amorphous In-Zn oxide (In:Zn = 2:1), O atom (of a hydroxyl; neighbours Zn at 1.98 Å (which has 4 O), In at 2.09 Å (5 O), In at 2.52 Å (6 O); H at 0.977 Å; 0.98 Å from the defect) at interstitial H (charge -1; as a hydroxyl; nearest metals In at 2.4 Å, In at 2.5 Å, In at 2.6 Å, Zn at 2.6 Å and In at 2.9 Å) by LAK ΔSCF on r2SCAN geometries (remark: a learned potential made the glass; the structure isn't a minimum in HSE06; it may ionize in a larger cell; metals trap two of the electrons, and in HSE06 such forms are almost never as stable as charge +1; includes a lasting rearrangement of the glass; without the cell's charged background, about 0.2 eV higher per unit of positive charge) -> core-level O 1s binding-energy shift (relative to its element's mean in the defect-free film) 1.46 eV